Si(100)-(2×1), with one H on each dimer atom, carrying the product of MoO2Br2 → MoOBr2(H)* + O* (with what it took from the surface in brackets), reaction MoHOBr2* + H2 → MoH2Br2(OH)*, 1.18 nm² supercell, gas pressure 10 Pa
functional: transition-state theory on rev-vdW-DF2//r²SCAN+rVV10
remark: not checked against measurements; a higher saddle may lie on the way; with estimated vibrations
log10 of the rate constant of the reaction from the adsorbed state in s⁻¹ (250 °C): -4.1

amorphous Si3N4 with 4.3×10¹⁴ cm⁻² NH2 and 4.3×10¹⁴ cm⁻² NH, reaction [C3H4F3S]* + MoCl5 → Cl* + [C3H4F3S]MoCl4 at a full inhibitor layer of CF3C2H4SH (bound by CF3C2H4SH + NH2* → C3H4SF3* + NH3; 3.4 per nm²), less one molecule per cell,, 1.16 nm² supercell, gas pressure 10 Pa
functional: transition-state theory on HSE06-D3(BJ)//r²SCAN+rVV10
remark: not checked against measurements; its edge-sharing tetrahedra may be unusually reactive; one patch of a glass that a learned potential made; the reference layer relaxed to a lower form; the slab has a lower form; with estimated vibrations
log10 of the rate constant of the reaction from the adsorbed state in s⁻¹ (400 °C): 4.0

pristine Ru(0001), reaction [C3H8N]* + Hf(NMe2)4 → NMe2* + [C3H8N]Hf(NMe2)3* (Hf(NMe2)4 = tetrakis(dimethylamido)hafnium) at a full inhibitor layer of trimethylamine (bound by NMe3 → C3H8N* + ½ H2; 3.2 per nm²), less one molecule per cell,, 1.57 nm² supercell, gas pressure 10 Pa
functional: transition-state theory on rev-vdW-DF2//r²SCAN+rVV10
remark: not checked against measurements; from a constrained structure, not a true saddle; with estimated vibrations
log10 of the rate constant of the reaction from the adsorbed state in s⁻¹ (250 °C): -0.8

OH-terminated amorphous SiO2 (4.1 OH nm⁻²), reaction [C2H3O2]* + HfCp(OMe)3 → OMe* + [C2H3O2]Hf(C5H5)(OMe)2 (HfCp(OMe)3 = (cyclopentadienyl)trimethoxohafnium) at a full inhibitor layer of acetic acid (bound by AcOH + OH* → C2H3O2* + H2O; 3.4 per nm²), less one molecule per cell,, 1.45 nm² supercell, gas pressure 10 Pa
functional: transition-state theory on rev-vdW-DF2//r²SCAN+rVV10
remark: not checked against measurements; one patch of a glass that a learned potential made; the slab has a lower form; with estimated vibrations
log10 of the rate constant of the reaction from the adsorbed state in s⁻¹ (250 °C): 2.4

pristine W(110), reaction Hf(NMe2)4 → Hf(NMe2)3* + NMe2* (Hf(NMe2)4 = tetrakis(dimethylamido)hafnium) at a full inhibitor layer of hexanethiol (bound by HexSH → C6H13S* + ½ H2; 6.1 per nm²), less one molecule per cell,, 1.48 nm² supercell, gas pressure 10 Pa
functional: transition-state theory on rev-vdW-DF2//r²SCAN+rVV10
remark: not checked against measurements; from a constrained structure, not a true saddle; the reference layer relaxed to a lower form; with estimated vibrations
log10 of the rate constant of the reaction from the adsorbed state in s⁻¹ (250 °C): -62.2

bare TiN(100), reaction Ru(C6H6)(chd) → Ru(chd)* + C6H6* (Ru(C6H6)(chd) = (benzene)(1,3-cyclohexadiene)ruthenium) at a full inhibitor layer of butanethiol (bound by BuSH → C4H9S* + ½ H2; 5.6 per nm²), 1.78 nm² cell, gas at 10 Pa
functional: transition-state theory on optB88-vdW//r²SCAN+rVV10
remark: not checked against measurements; from a constrained structure, not a true saddle; its electronic state is in doubt; the inhibitors move aside, over an unknown barrier; the reference layer relaxed to a lower form; with estimated vibrations
log10 of the rate constant of the reaction from the adsorbed state in s⁻¹ (250 °C): -48.9

OH-terminated amorphous Ta2O5 (4.7 OH nm⁻²), reaction [C2H3O2]* + MoCl5 → Cl* + [C2H3O2]MoCl4* at a full inhibitor layer of acetic acid (bound by AcOH + OH* → C2H3O2* + H2O; 3.9 per nm²), less one molecule per cell,, 1.27 nm² supercell, gas pressure 10 Pa
functional: transition-state theory on HSE06-D3(BJ)//r²SCAN+rVV10
remark: not checked against measurements; a higher saddle may lie on the way; an unconfirmed saddle; one patch of a glass that a learned potential made; other bonds change too; the slab has a lower form; with estimated vibrations
log10 of the rate constant of the reaction from the adsorbed state in s⁻¹ (400 °C): 9.2

pristine Cu(111), reaction Hf(OtBu)4 → Hf(OtBu)3* + OtBu* (Hf(OtBu)4 = tetrakis(tert-butoxo)hafnium) at a full inhibitor layer of 3-hexyne (bound by hexyne → C6H9* + ½ H2; 2.7 per nm²), 1.48 nm² supercell, gas pressure 10 Pa
functional: transition-state theory on optB88-vdW//r²SCAN+rVV10
remark: not checked against measurements; a higher saddle may lie on the way; an unconfirmed saddle; with estimated vibrations
log10 of the rate constant of the reaction from the adsorbed state in s⁻¹ (250 °C): -20.8

amorphous Al2O3 with 7.2 OH per nm², reaction O-H* + MoCl5 → O-MoCl4* + HCl at a full inhibitor layer of butyl(dimethylamino)dimethylsilane (bound by SiMe2(nBu)(NMe2) + H* → SiC6H15* + C2H7N; 2.7 per nm²), 1.11 nm² cell, gas at 10 Pa
functional: transition-state theory on HSE06-D3(BJ)//r²SCAN+rVV10
remark: not checked against measurements; a higher saddle may lie on the way; from a constrained structure, not a true saddle; one patch of a glass that a learned potential made; the slab has a lower form; with estimated vibrations
log10 of the rate constant of the reaction from the adsorbed state in s⁻¹ (400 °C): -13.4

OH-terminated amorphous HfO2 (6.7 OH nm⁻²), reaction MoO2Cl2 → MoO2Cl* + Cl* at a full inhibitor layer of butylphosphonic acid (bound by BuPO3H2 + OH* → PC4H10O3* + H2O; 3.3 per nm²), 1.19 nm² supercell, gas pressure 10 Pa
functional: transition-state theory on rev-vdW-DF2//r²SCAN+rVV10
remark: not checked against measurements; an unconfirmed saddle; one patch of a glass that a learned potential made; with estimated vibrations
log10 of the rate constant of the reaction from the adsorbed state in s⁻¹ (400 °C): 7.8

hydroxylated m-ZrO2(-111) with 4.5 bridging OH/nm², reaction O-H* + HfCl4 → O-HfCl3* + HCl at a full inhibitor layer of butylphosphonic acid (bound by BuPO3H2 + OH* → PC4H10O3* + H2O; 4.5 per nm²), less one molecule per cell,, 1.33 nm² supercell, gas pressure 10 Pa
functional: transition-state theory on optB88-vdW//r²SCAN+rVV10
remark: not checked against measurements; from a constrained structure, not a true saddle; the reference layer relaxed to a lower form; the true top may be higher; with estimated vibrations
log10 of the rate constant of the reaction from the adsorbed state in s⁻¹ (250 °C): 3.7

pristine Mo(110), reaction [C4H7O]* + Mo(PhEt)2 → [C4H7O]Mo(PhEt)* + PhEt (Mo(PhEt)2 = bis(ethylbenzene)molybdenum) at a full inhibitor layer of butanal (bound by butanal → C4H7O* + ½ H2; 5.9 per nm²), 1.54 nm² supercell, gas pressure 10 Pa
functional: transition-state theory on rev-vdW-DF2//r²SCAN+rVV10
remark: not checked against measurements; a higher saddle may lie on the way; from a constrained structure, not a true saddle; the true top may be higher; with estimated vibrations
log10 of the rate constant of the reaction from the adsorbed state in s⁻¹ (250 °C): -18.7

amorphous TiO2 with 4.1 OH per nm², reaction [C4H10O3P]H* + Hf(NMe2)4 → [C4H10O3P]Hf(NMe2)3* + HNMe2 (Hf(NMe2)4 = tetrakis(dimethylamido)hafnium) at a full inhibitor layer of butylphosphonic acid (bound by BuPO3H2 + OH* → PC4H10O3* + H2O; 3.4 per nm²), 1.46 nm² cell, gas at 10 Pa
functional: transition-state theory on rev-vdW-DF2//r²SCAN+rVV10
remark: not checked against measurements; from a constrained structure, not a true saddle; one patch of a glass that a learned potential made; with estimated vibrations
log10 of the rate constant of the reaction from the adsorbed state in s⁻¹ (250 °C): 9.7
log10 of the reverse rate constant in s⁻¹ (250 °C): 5.5
log10 of the reaction probability per collision (250 °C): -1.8

native oxide of tungsten, modeled as amorphous WO3 with 4.1 OH per nm², reaction MoCl5 → MoCl4* + Cl*, 1.46 nm² supercell, gas pressure 10 Pa
functional: transition-state theory on HSE06-D3(BJ)//r²SCAN+rVV10
remark: r2SCAN+rVV10 missed its lab check on sticking probabilities; one patch of a glass that a learned potential made; the saddle may be that of another motion; with estimated vibrations
log10 of the rate constant of the reaction from the adsorbed state in s⁻¹ (250 °C): 8.6

Cl-covered Si0.5Ge0.5(100)-(2×1) in which both atoms of every dimer carry one Cl each, reaction SiH4 → SiH3* + H* (opening one of the surface's Si-Ge bonds), 1.22 nm² supercell, gas pressure 10 Pa
functional: transition-state theory on HSE06-D3(BJ)//r²SCAN+rVV10
remark: r2SCAN+rVV10 missed its lab check on sticking probabilities; one random arrangement of the alloy; with estimated vibrations
log10 of the rate constant of the reaction from the adsorbed state in s⁻¹ (250 °C): -8.0

Cu2O(100) with 5.6 bridging OH per nm² (a model of copper's native oxide), reaction Ru(acac)2(CO)2 → Ru(acac)(CO)2* + acac* (Ru(acac)2(CO)2 = bis(acetylacetonato)dicarbonylruthenium), 1.43 nm² cell, gas at 10 Pa
functional: transition-state theory on HSE06-D3(BJ)//r²SCAN+rVV10
remark: r2SCAN+rVV10 missed its lab check on sticking probabilities; a lower path may exist; with estimated vibrations
log10 of the rate constant of the reaction from the adsorbed state in s⁻¹ (250 °C): 0.3